Simulation summary

LuVS4 (space group C2/c); r²SCAN+SOC (remark: doubtful: it includes the strain energy of another functional's geometry); energy of formation -1.33 eV per atom
ScRh2NiB (space group P4/mmm); PBEsol+DMFT; largest lasting moment of a d shell in the paramagnet 0.000 μB; largest instantaneous moment of a d shell 1.188 μB
La2HfZrO7 (space group Cm); r²SCAN+D3(BJ)-ATM; mean electronic relative permittivity 3.547; long-wavelength refractive index (mean over directions) 1.883
Zr3AgAu5Al3 (space group Imm2); PET-OMat-S (machine-learned potential); energy of formation -0.51 eV per atom
Mg3NbSbO8 (space group R3m); LDA; computed band gap 2.01 eV
NaRbKSb (space group F-43m); PET-OMat-S+D3(BJ) (machine-learned potential); elastic constant C11 11.46 GPa; elastic constant C12 16.74 GPa; elastic constant C44 13.05 GPa
IrCu (space group P4mm); PET-OMat-S (machine-learned potential) (remark: without LO-TO splitting); top optical phonon 237 cm⁻¹
Ti2Ag2Cu2InAl (space group P-4m2); PBEsol; density of states within about 0.2 eV of the Fermi level 0.514 states/eV per atom